We ran r2SCAN on HSE06 geometries on Cl_C-Ti_Si in 4H-SiC (P63mc) (4H polytype, charge +2, spin 1/2, on the quasi-cubic site of C and the quasi-cubic site of Si, about Cs symmetry, nucleus: Cl with 3 Si at 2.28 to 2.31 Å and 1 Ti at 2.42 Å, part of the defect, 2.42 Å from the atom with the most spin) and found that its quadrupole coupling eQVzz/h of ³⁵Cl is 7.16 MHz and its net spin on the atom (in its Voronoi cell) is 0.034 electrons.